{"compound": "VN", "space_group": "P-6m2", "system": "Ge on N's site", "method": "PBEsol on r2SCAN geometries", "remark": "not checked against measurements", "Ge impurity formation energy, referenced to bulk Ge and N₂ [eV]": 7.71}
{"compound": "Mo3Si", "space_group": "Pm-3n", "system": "Cr3Si-type structure, in shear on (011) along [100], other stresses relaxed", "method": "r2SCAN", "strain energy at 1.4% shear strain [meV atom⁻¹]": 1.1, "strain energy at 3.5% shear strain [meV atom⁻¹]": 6.6, "strain energy at 7% shear strain [meV atom⁻¹]": 26.4, "strain energy at 10.5% shear strain [meV atom⁻¹]": 59.1, "strain energy at 14% shear strain [meV atom⁻¹]": 103.6, "strain energy at 17.5% shear strain [meV atom⁻¹]": 158.6}
{"compound": "Si substituting for Al at the coincidence interface of Al-terminated θ-CuAl2(001) with Ti(0001)", "system": "solute coverage 1 atom per 1.08 nm², 3:15 coincidence cell, 15° rotation, Ti strained 0.1% and -3.6%", "method": "r2SCAN", "remark": "not checked against measurements; an idealized interface, with no sites tried inside the Ti; the partner has distorted; may depend strongly on the coverage; the host has moments that may be an artifact; the interface was relaxed in a higher electronic state; the fracture surfaces are metastable; the conductor would break within itself first", "surface segregation energy of the solute from a substitutional site in bulk CuAl₂ to the Ti fracture surface, negative when segregation is favorable [eV]": -0.71}
{"compound": "AlN", "system": "Mg_Al-Mg_Al complex, lowest-energy configuration for each charge state", "method": "HSE06", "remark": "not checked against measurements", "relaxation volume in charge state 0 [Å^3]": 10.5, "slope of the defect formation energy versus biaxial strain in the (001) plane (tensile positive) for charge state 0 [meV/%]": -354, "rate of change of the formation energy with uniaxial-stress tensile strain along [100], q = 0, lowest value over orientations [meV/%]": -130, "rate of change of the formation energy with uniaxial-stress tensile strain along [100], q = 0, highest value over orientations [meV/%]": -123}